DFT results

* GeF2 (space group #19): r²SCAN+rVV10 D_calc 4.02 g cm⁻³, decomposition energy (negative if stable) 21 meV atom⁻¹, cohesive energy per atom 4.15 eV atom⁻¹ [experimental value: density 3.64 g/cm³ (orthorhombic, 298 K), cohesive energy 4.19 eV per atom (heats of formation)]
* cubic Rb2TeI6: r2SCAN meta-GGA electronic part of the relative permittivity at the r²SCAN level 5.29
* K4Po3 (space group #186): r²SCAN+rVV10 D_calc 4.08 g cm⁻³, decomposition energy (negative if stable) 84 meV atom⁻¹, cohesive energy per atom 2.47 eV atom⁻¹
* AgAu3Se2 (space group #166): r²SCAN, on the structure from r²SCAN+rVV10, of the electrons alone, at long wavelengths n (r²SCAN) 3.229, r2SCAN birefringence 0.416
* Sr2As (space group #139): r2SCAN meta-GGA width of the photon-energy interval showing hyperbolic behaviour 0.25 eV, C* 10, CIE 1976 lightness (L*) 60, red–green coordinate a* 0.00, b* -10, planar-surface αs 72 %
* CsLiHf2S5 (space group C2/m): HSE06 hybrid DFT theoretical minimum direct band gap 2.64 eV
* Pb(SCN)2 (space group #12): r²SCAN+rVV10 total magnetic moment per atom 0.00 μB/atom
* K4RhPdC4 (space group #164): r²SCAN+rVV10 average volume per atom 23.7 Å3/atom
* BaIn2Mo2O8 (space group #166): r2SCAN meta-GGA total magnetic moment per atom 0.00 μB/atom
* BaZn2PF3 (space group #99): r2SCAN meta-GGA average volume per atom 17.4 Å3/atom
* marcasite FeTe2, element: Te: r²SCAN+rVV10, harmonic RMS displacement of Te along one axis at 298 K (r2SCAN+rVV10) 0.062 Å
* CaPt3As (space group #129), element: Pt: a learned potential, harmonic, on a structure that the potential relaxed and DFT didn't lowest Γ-point optical phonon frequency from a machine-learned potential (negative if imaginary) 40 1/cm, highest zone-centre mode wavenumber from an ML force field neglecting LO/TO splitting 318 1/cm, MLIP-predicted frequency of the softest cell-doubling mode (negative for an unstable mode) 37 1/cm, frequency of the most unstable phonon mode with a machine-learned interatomic potential (negative, or 0 if all modes are stable) 0 1/cm, highest phonon frequency from a machine-learned interatomic potential 319 1/cm, ⟨ωph⟩ (ML potential) 142 1/cm
* Ir4GeP (space group #123): r2SCAN meta-GGA E_form -0.27 eV atom⁻¹
* RaBeO2 (space group #64): HSE06 hybrid DFT theoretical bandgap 5.30 eV
* Ca4BiAsI2 (space group R-3m): DFT (PBEsol) D_calc 4.53 g cm⁻³
* Cs2LaAcO4 (space group #164): HSE06 hybrid DFT theoretical bandgap 4.12 eV
* GeICl (space group #186): HSE06 hybrid DFT theoretical bandgap 3.08 eV
* Zr4ZnP (space group #124): r2SCAN meta-GGA E_form -0.68 eV atom⁻¹
* GeTe (space group #107): optB86b-vdW total magnetic moment per atom 0.00 μB/atom
* rock-salt ZrN: r²SCAN+rVV10 D_calc 7.29 g cm⁻³, cohesive energy per atom 7.41 eV atom⁻¹, density of states at the Fermi level 0.32 per eV per atom [experimental value: density 7.32 g/cm³ (cubic, 293 K), cohesive energy 335 kcal/mol]
* Sc3TaN4 (space group Pm-3m): r2SCAN meta-GGA total magnetic moment per atom 0.00 μB/atom
* ZrSiPo (space group #129): DFT (PBEsol) resistivity ρ at 300 K 24.2 micro-ohm cm
* orthorhombic CdSnO3: r2SCAN meta-GGA D_calc 7.65 g cm⁻³, decomposition energy (negative if stable) 9 meV atom⁻¹, cohesive energy per atom 4.21 eV atom⁻¹ [experimental value: density 7.615 g/cm³ (perovskite type, X-ray cell volume)]
* Hg2I3Cl (space group C2): HSE06+D3 E_form -0.44 eV atom⁻¹